Formula & Symmetry & Case & Theory & Remark & Result \\
\hline
tetragonal CsLiZnO2 & I-4m2, no. 119 & - & DFT (PBEsol) & without LO-TO splitting & maximum zone-center phonon frequency (no LO-TO splitting) 498 cm^-1 \\
orthorhombic TaWCo4 & Cmmm, no. 65 & - & DFT (PBEsol) & doubtful: the cells may differ in a second way, such as a distortion that only some of them made, so their differences needn't come from the stated change & softest optical mode frequency at q = 0 (negative if unstable) -118.8 cm^-1 \\
rhombohedral In2Al3N5 & R-3m, no. 166 & - & r2SCAN meta-GGA & - & softest optical mode frequency at q = 0 (negative if unstable) 92.40 cm^-1; mean κ_lat (T = 300 K) 11.60 W/(m K); phonon thermal conductivity perpendicular to the c-axis at 300 K 12.86 W/(m K); κ_ph ∥ c at 300 K 9.071 W/(m K); mean κ_lat of the monoisotopic crystal at T = 300 K 11.61 W/(m K) \\
monoclinic Zn4STe3 & Cm, no. 8 & - & DFT (PBEsol) & - & B_0 55 GPa \\
cubic TiRh7 & Fm-3m, no. 225 & - & SevenNet-l3i5 (machine-learned potential) & - & cell volume per atom 14 Å³/atom \\
tetragonal Fr2RhF5 & P4/mmm, no. 123 & (001) plane strained biaxially by -2% & r2SCAN meta-GGA & - & maximum local spin moment 0.000 Bohr magnetons; ΔE vs. the undeformed cell 2.486 meV atom⁻¹; average in-plane stress (tensile positive) -0.886 GPa \\
trigonal SnGeSiO6 & P312, no. 149 & - & r2SCAN meta-GGA & - & static dielectric constant ε_0 12 \\
rhombohedral Cd3Mg4S6Se & R3m, no. 160 & - & DFT (PBEsol) & - & CBM effective mass 0.19 m_0 \\
Ag4TiTe4 & I-42m & -1.5% biaxial strain in the (110) plane & r2SCAN meta-GGA & - & lattice strain perpendicular to the (110) planes 1.388 % \\
tetragonal TaPt2Ag & I4/mmm, no. 139 & - & DFT (PBEsol) & - & enthalpy of formation -0.4 eV atom⁻¹ \\
cubic Ba & Im-3m, no. 229 & (001) plane strained biaxially by -3% & r2SCAN+D3(BJ)-ATM & - & N(E) within ~0.2 eV of E_F 1.233 states/eV per atom; mean Fermi speed 4.049 10⁵ m/s; polarization-averaged intraband plasma energy 3.075 eV; free-carrier plasma energy in the ab plane 3.026 eV; c-axis unscreened plasma energy 3.170 eV; directionally averaged resistivity–mean free path product 23.29 10⁻¹⁶ Ω m² \\
BiFeB2O6 & R-3 & on the lattice of YFeB2O6 & HISS & without LO-TO splitting & maximum zone-center phonon frequency (no LO-TO splitting) 1331 cm^-1 \\
rhombohedral PtAl3 & R-3m, no. 166 & - & PET-OMat-S (machine-learned potential) & - & enthalpy of formation -0.4 eV atom⁻¹ \\
BaBi2O4 & R-3m & - & rVV10 & without LO-TO splitting & maximum zone-center phonon frequency (no LO-TO splitting) 394 cm^-1 \\
K2CdF6 & Fm-3m & - & r2SCAN meta-GGA & doubtful: a missing or small moment may come from starting with too little spin, or none & N(E) within ~0.2 eV of E_F 0.870 states/eV per atom \\
trigonal CdZn3Se3Te & P3m1, no. 156 & [11-20] axis strained uniaxially by +1.5% & r2SCAN meta-GGA & without LO-TO splitting & maximum zone-center phonon frequency (no LO-TO splitting) 225 cm^-1 \\